Simulation summary

initially bare α-MoO3(010) slab carrying 7.0 adsorbed HCl per nm², 1.29 nm² cell | r2SCAN+rVV10 (remark: a rebuilt layer, which a real surface needn't reach; from a provisional projection; the slab may be too thin) | mean pre-modification ICOHP of the unbroken back bonds to O for a lifted surface Mo atom that binds 1 added Cl: -5.71 eV | mean ICOHP of unbroken Mo–O backbonds after surface modification (lifted surface Mo bound to 1 added Cl): -6.60 eV
surface formed by adsorbing 8.7 HCl per nm² on hydroxylated MgO(111) with 13.1 bridging OH groups per nm², 0.92 nm² cell | r2SCAN+rVV10 (remark: a rebuilt layer, which a real surface needn't reach; from a provisional projection) | average Mg-O back-bond ICOHP before surface modification (bonds that stay intact, surface Mg that receives 1 added Cl): -1.42 eV | avg. ICOHP (Mg–O back bonds, intact), after modification, surface Mg bound to 1 added Cl: -1.39 eV
α-quartz SiO2(10-10) with 7.6 vicinal silanols per nm², after replacing 0.8 OH per nm² by Cl, 1.31 nm² cell | r2SCAN+rVV10 (remark: from a provisional projection) | average Si-O back-bond ICOHP before surface modification (bonds that stay intact, surface Si that receives 1 added Cl): -9.13 eV | avg. ICOHP (Si–O back bonds, intact), after modification, surface Si bound to 1 added Cl: -9.07 eV
hydroxylated bixbyite Y2O3(111) (3.1 bridging OH/nm²) after adsorption of 1.0 HCl/nm², 1.94 nm² cell | r2SCAN+rVV10 (remark: a rebuilt layer, which a real surface needn't reach; from a provisional projection) | average Y-O back-bond ICOHP before surface modification (bonds that stay intact, surface Y that receives 1 added Cl): -3.46 eV | avg. ICOHP (Y–O back bonds, intact), after modification, surface Y bound to 1 added Cl: -3.36 eV